Computed values

When trigonal TiZrSi2O8 (P321, #150) (ordered P321 structure with 0% unlike-atom pairs) is calculated with PBE0 (remark: doubtful: it includes the strain energy of another functional's geometry), the E − E(P3 ordering) is 5.457 meV atom⁻¹.
We ran PET-MAD-S 1.6 (machine-learned potential) on orthorhombic WTiO5 (Pmn21, #31) (under 15 GPa) and found that its mean atomic volume is 12.1 Å³ per atom.
We ran DFT (PBE) on orthorhombic Ni3Ru3P4 (Pmm2, #25) (uniaxially strained by -1.6% along [001]) and found that its mean atomic volume is 13.0 Å³ per atom.
When rhombohedral Ge3C2 (R3m, #160) is calculated with DFT-LDA, the average DOS within approximately ±0.2 eV of the Fermi level is 0.192 states/eV per atom.
In the lab, unstrained AlN (wurtzite, P63mc) shows a = 3.11, c = 4.97 Å and a density of 3.26 g/cm³ (300 K). We ran DFT (PBE) on wurtzite aluminium nitride (uniaxially strained by -0.75% along [11-20]) and found that its lattice parameter along the a axis is 3.128 Å, its lattice constant c is 5.024 Å, its density is 3.214 g/cm^3, its average distance from each atom to its closest neighbor is 1.897 Å, its shortest Al nearest-neighbour distance is 1.897 Å and its distance from Al to its farthest first-shell neighbor is 1.913 Å.
We ran DFT (PBEsol) on orthorhombic MoTi3N2 (Imm2, #44) (uniaxially strained by -0.75% along [010]) and found that its calculated E_gap is 0.00 eV.
When MnP-type NiSi (Pnma) (+1.6% biaxial strain in the (001) plane, other dimensions held) is calculated with DFT (PBEsol) (remark: doubtful), the total energy per atom referenced to zero strain is 7.893 meV atom⁻¹.
When tetragonal TiHfPbCaO6 (I-4, #82) is calculated with DFT (PBE), the calculated E_gap is 2.59 eV.
When trigonal Ga4TeSe3 (P3m1, #156) is calculated with rVV10, the formation energy is -0.48 eV/atom.
When monoclinic IrPd3 (C2/c, #15) (constrained to the Pd3Ni lattice) is calculated with DFT (PBEsol), the average DOS within approximately ±0.2 eV of the Fermi level is 1.387 states/eV per atom.
We ran DFT (PBEsol) on tetragonal AlIn2NSb2 (I-4m2, #119) (-3% (001) biaxial strain) and found that its average in-plane stress (tensile positive) is -1.333 GPa.
We ran RPBE on CsRbSnBrI5 (Imm2) and found that its calculated minimum direct energy gap is 0.358 eV.